Computed values

beta-gallium oxide (C2/m, No. 12), Be dopant on a Ga site paired with a Li interstitial defect, charge +1, spin 1/2, on the Ga site with 4 O at a mean 1.84 Å, about Cs symmetry, nucleus: Ga with 4 O at 1.82 to 1.89 Å, 4.25 Å from the atom with the most spin, mean of 2 alike by PBEsol on HSE06 geometries => e²qQ/h for ⁶⁹Ga 19.2 MHz, net spin within the atom's Voronoi cell 0.001 electrons
wurtzite GaN (P63mc), Cd on Ga's site next to Fe on Ga's site, charge -1, spin 5/2, about Cs symmetry, nucleus: Ga with 4 N at 1.94 to 1.95 Å, 3.17 Å from the atom with the most spin, mean of 2 alike, the lower in isotropic coupling's size of 2 such by r²SCAN on HSE06 geometries => e²qQ/h for ⁶⁹Ga 2.50 MHz, net spin within the atom's Voronoi cell 0.009 electrons